DFT results

At the LDA level, BiVO4 in Cmmm (on the lattice of InVO4) (remark: doubtful) shows a N(E) within ~0.2 eV of E_F of 0.120 states/eV per atom.

According to MS2, hexagonal IrPdGe in No. 189 has a N(E) within ~0.2 eV of E_F of 0.659 states/eV per atom.

At the PBE level, orthorhombic VNF in No. 65 (remark: not the ground state) shows a N(E) within ~0.2 eV of E_F of 0.344 states/eV per atom, a spin polarization near E_F of 98.85 % and a maximum local spin moment of 1.424 μB.

At the PBE level, orthorhombic TiSi in No. 65 (relaxed from Cmmm) shows a N(E) within ~0.2 eV of E_F of 0.548 states/eV per atom.

According to LAK, orthorhombic TaWO4 in No. 65 has a N(E) within ~0.2 eV of E_F of 0.387 states/eV per atom.

At the revPBE level, orthorhombic HfVSi4 in No. 38 ([100], [010] shear strain component = +6.75%) shows a N(E) within ~0.2 eV of E_F of 0.555 states/eV per atom.

According to rSCAN, AlCu in R-3m (-1.2% uniaxial strain along [0001]) has a N(E) within ~0.2 eV of E_F of 0.297 states/eV per atom and a Fermi-surface average of v_F of 9.910 10⁵ m/s.

At the PW91 level, hexagonal Co2OS in No. 187 (external pressure of 10 GPa) shows a N(E) within ~0.2 eV of E_F of 0.532 states/eV per atom and a Fermi-surface average of v_F of 2.008 10⁵ m/s.